First-principles data

- Al₇AgBa₂ (P4mm, #99), elements: metals: DFT-r2SCAN energy of the cheapest swap of two unlike atoms -0.07 eV
- β-HfMo2O8 (C2/c): G0W0@r²SCAN, before the exciton calculated band gap by G0W0, before the exciton 4.98 eV